Computed values

monoclinic Ca2W3O8 (Cm) by r2SCAN+U -> calculated band gap 1.77 eV